DFT results

Cs3ICl2 (P-3m1) / r2SCAN+rVV10 / atomic volume 46 Å³/atom
Rb4TlNi3F12 (Im-3m) / r2SCAN+U / atomic volume 15 Å³/atom
Sc4Pt3Ga (R-3m) / r2SCAN meta-GGA / atomic volume 18 Å³/atom
Ho3CuSnS7 (P6_3) / r2SCAN meta-GGA / atomic volume 21 Å³/atom